DFT results

ScInGa2Al4O12 [Pm]; HSEsol (remark: doubtful: it includes the strain energy of another functional's geometry); enthalpy of mixing ΔH_mix from the Pm end members ScGaAl₂O₆ and InGaAl₂O₆: 0.258 meV atom⁻¹